Calculated properties

## BaSnO3 perovskite, (110) film at +2% biaxial strain, space group Cmmm
r²SCAN+rVV10 results
remark: not checked against measurements
Sn effective coordination number: 6
maximum displacement of tin atoms from their ideal sites: 0.00 Å
maximum displacement of oxygen atoms from their ideal sites: 0.00 Å

## gaseous AlMe(NH2)2, name: diamido(methyl)aluminium
ωB97X-D3(BJ) results
vibrational zero-point energy: 2.367 eV

## monoclinic (P21/c) ZrO2 with uncompensated vacancies on 4.69% of the O sites, stress-free, Zr32O61 cell
r²SCAN+rVV10 results
remark: not checked against measurements
energy relative to the polar o-phase (Pca2_1): -24.6 meV per formula unit

## an O vacancy near the interface of amorphous SiO2 on amorphous InGaZnO4, 1.3 Å into the amorphous InGaZnO4 from interface 1
r²SCAN results
remark: one site in one model; a metastable level in HSE06; the glass itself may hold the carrier; the same calculation in HSE06 missed its lab check
(+1/0) charge transition level above the VBM of amorphous InGaZnO4: 1.20 eV

## amorphous multicomponent oxide with In, Ga and Zn cations in a mole ratio of 2:3:1, O atom (bonded to 3 Ga; 3.09 Å from the defect) at an O vacancy (charge +2; the missing O was bonded to 1 In and 2 Ga; nearest metals In at 2.1 Å, Ga at 2.3 Å, Ga at 2.5 Å, Ga at 2.6 Å and Ga at 3.5 Å)
HSE06 on r²SCAN geometries results
remark: such values missed their lab check; a learned potential made the glass
¹⁷O quadrupole coupling constant (C_Q): 5.35 MHz

## amorphous Si36N22C28H54 (SiCN:H, [H] = 39 at.%), reaction Si-C + NH3 → Si-NH2 + H-C of one molecule with one Si-C bond, at one 1.96 Å bond picked for a low transition state, with the attacked Si bonded to 1 N and 3 C, and the leaving C to 1 H and 3 Si at angles of 102°, 111° and 121° to the bond, before the molecule comes
r²SCAN+rVV10 results
remark: the glass is a bond-switching model
Bader effective charge of the Si being attacked: 2.80 e
net atomic charge of the leaving C from Bader analysis: -2.02 e

## zinc-blende GeSi (F-43m), Ca on Si's site, ordered model, neutral, Ca relaxed off the site
r²SCAN + T-matrix and Boltzmann transport results
remark: this method missed its lab check; rough, as its electronic state depends on the k-points; the real, disordered material conducts heat much less well; rough, as an atom is too loosely held to be harmonic; sensitive to a small gap between the defect's levels
concentration of defects at which the phonon thermal conductivity at 300 K falls by 10%: 8.9e+17 cm⁻³
concentration of defects at which the phonon thermal conductivity at 300 K falls by 50%: 1.5e+19 cm⁻³

## amorphous Ga2O3, Ga atom (bonded to 4 O; 3.52 Å from the defect) at interstitial H (charge -1; as a hydroxyl; nearest metals Ga at 2.6 Å, Ga at 2.6 Å, Ga at 2.8 Å, Ga at 2.9 Å and Ga at 3.1 Å)
r²SCAN results
remark: not checked against measurements; a learned potential made the glass; metals trap two of the electrons, and in HSE06 such forms are almost never as stable as charge +1; includes a lasting rearrangement of the glass; without the cell's charged background, about 0.2 eV higher per unit of positive charge; with the core hole its sign may differ
Ga 1s XPS binding energy shift (initial-state approximation) referenced to the mean of all Ga sites in the defect-free film: -0.03 eV
initial-state ΔBE(Ga 1s) vs. the same atom without the defect: 0.08 eV

## electron-induced loss of a singly charged hydrogen cation from gas-phase RuH2(PF3)3 leaving neutral RuH(PF3)3 and 2 free electrons
PBE0-D3(BJ)//ωB97X-D3(BJ) results
remark: not checked against measurements
thermodynamic threshold (T = 0 K): 16.64 eV

## an isolated pair of neutral Zr and Mo atoms, lowest electronic state found
scalar-relativistic r²SCAN results
HOMO energy at 0.7 Å: -3.68 eV
HOMO energy at 0.8 Å: -3.94 eV
HOMO energy at 0.9 Å: -4.61 eV
HOMO energy at 1 Å: -6.18 eV
HOMO energy at 1.1 Å: -5.67 eV
HOMO energy at 1.2 Å: -4.87 eV

## amorphous In-Ga oxide (In:Ga = 1:2), In atom (bonded to 5 O; 3.79 Å from the defect) at interstitial H (charge +1; as a hydroxyl; nearest metals Ga at 2.4 Å, In at 2.5 Å, Ga at 2.6 Å, In at 2.7 Å and Ga at 2.8 Å)
HSE06 on r²SCAN geometries results
remark: such values missed their lab check, which had only other elements; a learned potential made the glass
C_Q(¹¹⁵In): -291 MHz

## rutile titanium dioxide (P42/mnm, #136), Fe-for-Ti substitution, charge +1, spin 3/2, about C2v symmetry, nucleus: Ti with 6 O at 1.92 to 2.02 Å, 2.94 Å from the atom with the most spin, mean of 2 alike
r²SCAN on HSE06 geometries results
remark: this charge is never the stable one; the ground state is unsure
net spin within the atom's Voronoi cell: 0.002 electrons

## bare Cu(111) surface, tricarbonyl(2,3-dimethylbutadiene)ruthenium adsorbed on a full inhibitor layer of acetylacetone (enol) (bound by Hacac → C5H7O2* + ½ H2; 2.7 per nm²), less one molecule per cell,, slab cell with a surface area of 1.48 nm²
r²SCAN+rVV10 results
remark: the inhibitors move aside, over an unknown barrier
shortest distance from the molecule's H to the surface's Cu: 2.62 Å
Ru height of the precursor above the pristine layer's top heavy atom: 1.4 Å
net Bader charge on the adsorbed molecule: -0.08 e

## low-density a-InGaZnO4 model with ρ = 5.53 g·cm⁻³, Zn atom (bonded to 4 O; 3.72 Å from the defect) at an O vacancy (charge 0; the missing O was bonded to 1 Ga and 3 Zn; nearest metals Zn at 1.7 Å, Ga at 1.8 Å, Zn at 2.2 Å, Zn at 3.3 Å and Zn at 3.5 Å)
LAK on r²SCAN geometries results
remark: such values missed their lab check; a learned potential made the glass; the sign means little, as η is near 1
nuclear quadrupole coupling constant C_Q of ⁶⁷Zn: 28.0 MHz

## gaseous YCl3(C2H4), name: trichloro(ethylene)yttrium
binary-encounter-Bethe (BEB) theory on Hartree-Fock orbitals with an ωB97M-V threshold results
remark: not checked against measurements; Hartree-Fock's electronic state may differ from DFT's
total ionisation cross section σ_ion for 12 eV electrons: 0.102 Å²
total ionisation cross section σ_ion for 15 eV electrons: 2.39 Å²
total ionisation cross section σ_ion for 20 eV electrons: 6.67 Å²
total ionisation cross section σ_ion for 30 eV electrons: 12.3 Å²
total ionisation cross section σ_ion for 50 eV electrons: 16.8 Å²
total ionisation cross section σ_ion for 70 eV electrons: 17.7 Å²

## gas-phase dissociative ionization e⁻ + SiMe3(OEt) → SiMe3 + OEt⁺ (rearranged) + 2 e⁻
CCSD(T)//ωB97X-D3(BJ) results
remark: not checked against measurements
thermodynamic threshold (T = 0 K): 11.43 eV

## Hf0.5Zr0.5O2:Te (Pca2₁, Te on 12.5% of cation sites), zero stress, single Hf14Zr14Te4O64 SQS cell, homogeneous polarization switching with polar and spacer layers interchanged
PBEsol results
remark: not checked against measurements
relative energy of the reversed state (initial state = 0, dopants not redistributed): 5.7 meV per formula unit
half of the polarisation reversal 2P_s along the c-axis: 45.3 μC/cm2

## the reaction CH3C* → CH3* + C* on Mo(321)
harmonic transition-state theory on rev-vdW-DF2 results
remark: this method missed its lab check on barriers
log10 of the forward rate coefficient in s⁻¹ at 200 °C: 2.2
log10 of the forward rate coefficient in s⁻¹ at 300 °C: 4.2
log10 of the forward rate coefficient in s⁻¹ at 400 °C: 5.6
log₁₀(k_−1/s⁻¹), reverse step, per site with θ = 1 for each reacting adsorbate, T = 300 °C: 0.9

## Si(110), with one H on each top Si atom, reaction Si-H* + Si2H6 → Si-SiH2(SiH3)* + H2, 1.25 nm² cell
r²SCAN+rVV10 results
remark: not checked against measurements
reaction energy to the adsorbed products, relative to the separated reactants: -0.22 eV
E(separated products) − E(separated reactants): -0.18 eV
by-product desorption energy: 0.04 eV

## AlSb (aluminum antimonide) (F-43m, #216), 90° Shockley partial, Burgers vector 1/6⟨112⟩, line along ⟨110⟩, glide plane (111), core structure: glide set, with the single-period reconstruction, dipole array with cores 21 Å apart
r²SCAN results
remark: not checked against measurements
prelogarithmic factor Kb²/4π: 0.138 eV/Å
excess volume per unit length, mean of the Al and Sb cores: -0.6 Å³/Å

## BaRu2P2 (I4/mmm, #139), r2SCAN-optimized geometry
HSE06 + Boltzmann transport with a constant relaxation time results
remark: the same calculation in r2SCAN missed its lab check on Hall coefficients for a constant mean free path
low-field ordinary Hall constant at 295 K for a field applied along the a direction (positive if hole-like): 5.25 ×10⁻¹⁰ m³/C
low-field ordinary Hall coefficient RH at 295 K for B ∥ c: -10.8 ×10⁻¹⁰ m³/C
ordinary ⟨RH⟩ (295 K, B → 0, orientation average): -0.088 ×10⁻¹⁰ m³/C

## SiO2(101) (α-cristobalite, single SiOH: 4.9 nm⁻²), O atom (in Cl2HMoOS; bonded to Mo) of the adsorbed product of the step O-MoOCl3* + H2S → O-MoOCl2(SH)* + HCl (earlier: MoOCl4 binds at O-H and loses Cl as HCl), at a coverage of 0.61/nm²
r²SCAN on r²SCAN+rVV10 geometries results
remark: the product may have lower forms
ground-state Bader charge of O: -0.68 e
q_Bader(O) with the core hole (hole charge included): -0.46 e
Bader electrons gained by the adsorbate upon core-hole creation (overestimates the charge transfer): 0.23

## Ar–Sc pair (neutral atoms, isolated), best candidate found for the electronic ground state
scalar-relativistic r²SCAN results
ΔE from the lowest to the next-lowest electronic configuration found at R = 0.25 Å: 0.02 eV
ΔE from the lowest to the next-lowest electronic configuration found at R = 0.4 Å: 0.63 eV
ΔE from the lowest to the next-lowest electronic configuration found at R = 0.45 Å: 0.07 eV
ΔE from the lowest to the next-lowest electronic configuration found at R = 0.7 Å: 0.16 eV
ΔE from the lowest to the next-lowest electronic configuration found at R = 0.8 Å: 0.92 eV
ΔE from the lowest to the next-lowest electronic configuration found at R = 0.9 Å: 0.80 eV

## reaction Ga2Br6(cr) = Ga2Br6(g), P21/c phase, molecular solid, 2 formula units in each primitive cell
r²SCAN-D4//rev-vdW-DF2 results
remark: the same calculation in rev-vdW-DF2 missed its lab check on differences between like compounds
ΔE_sub (static, no vibrations): 89.7 kJ mol⁻¹
ΔH_subl at T = 298 K: 84.8 kJ mol⁻¹
D4 contribution to ΔE_sub (static): 57.4 kJ mol⁻¹